Calculated properties

low-density amorphous InGaZnO4 (5.24 g/cm³), O atom (neighbours Zn at 1.99 Å (which has 4 O), In at 2.14 Å (4 O), In at 2.16 Å (4 O), In at 2.38 Å (6 O); 2.74 Å from the defect) at an O vacancy (charge +1; the missing O was bonded to 2 In and 2 Zn; nearest metals In at 2.2 Å, Zn at 2.4 Å, In at 2.5 Å, Zn at 2.6 Å and Ga at 3.7 Å) | HSE06 on r2SCAN geometries (remark: not checked against measurements; a learned potential made the glass; this form is never the stable one in HSE06) | isotropic ¹⁷O hyperfine coupling: -65.8 MHz | principal ¹⁷O hyperfine value (smallest in size): -57.2 MHz | principal ¹⁷O hyperfine value (middle in size): -57.5 MHz | principal ¹⁷O hyperfine value (largest in size): -82.8 MHz
amorphous oxide with a metal composition of In:Ga:Zn = 1:2:1, O atom (neighbours Ga at 1.86 Å (which has 3 O), Ga at 1.99 Å (6 O), In at 2.11 Å (6 O), In at 2.57 Å (5 O); 2.87 Å from the defect) at an O vacancy holding one H (charge 0; as H on metal; the missing O was bonded to 2 Ga and 1 Zn; nearest metals Ga at 1.6 Å, Zn at 2.1 Å, Ga at 2.3 Å, Ga at 3.1 Å and Zn at 3.1 Å) | LAK on r2SCAN geometries (remark: not checked against measurements; a learned potential made the glass; this form is never the stable one in HSE06) | isotropic ¹⁷O hyperfine coupling: -41.8 MHz | principal ¹⁷O hyperfine value (smallest in size): -30.2 MHz | principal ¹⁷O hyperfine value (middle in size): -30.8 MHz | principal ¹⁷O hyperfine value (largest in size): -64.4 MHz
amorphous oxide with a metal composition of In:Ga:Zn = 1:3:6, O atom (neighbours Zn at 1.98 Å (which has 4 O), Zn at 1.99 Å (4 O), Zn at 2.03 Å (5 O), In at 2.08 Å (4 O); 1.53 Å from the defect) at an O vacancy (charge +1; the missing O was bonded to 1 In, 1 Ga and 2 Zn; nearest metals Ga at 1.8 Å, In at 2.0 Å, Zn at 2.1 Å, Zn at 2.1 Å and Zn at 3.5 Å) | HSE06 on r2SCAN geometries (remark: not checked against measurements; a learned potential made the glass; this form is never the stable one in HSE06) | isotropic ¹⁷O hyperfine coupling: -82.0 MHz | principal ¹⁷O hyperfine value (smallest in size): -70.0 MHz | principal ¹⁷O hyperfine value (middle in size): -71.0 MHz | principal ¹⁷O hyperfine value (largest in size): -103 MHz
amorphous oxide with a metal composition of In:Ga:Zn = 2:1:2, O atom (neighbours Ga at 1.86 Å (which has 4 O), Zn at 2.11 Å (4 O), Zn at 2.30 Å (5 O), In at 2.39 Å (6 O); 2.46 Å from the defect) at interstitial H (charge 0; as H on metal; nearest metals Zn at 1.7 Å, Ga at 2.0 Å, In at 2.9 Å, In at 3.0 Å and Ga at 3.2 Å) | LAK on r2SCAN geometries (remark: a learned potential made the glass; the structure isn't a minimum in HSE06; this form is never the stable one in HSE06) | isotropic ¹⁷O hyperfine coupling: -43.8 MHz | principal ¹⁷O hyperfine value (smallest in size): -17.8 MHz | principal ¹⁷O hyperfine value (middle in size): -18.4 MHz | principal ¹⁷O hyperfine value (largest in size): -95.1 MHz